Calculated properties

Q: What does DFT (r2SCAN) give for NbMoGe (Pnma)?
A: The unscreened plasma energy of free electrons is 3.68 eV, the least unscreened plasma energy over polarisations is 3.11 eV, the lowest plasmon is 20.94 eV, the sunlight absorbed by an opaque piece is 41 %, the daylight through a 10 nm film is 20 % and the width of hyperbolic range is 0.00 eV.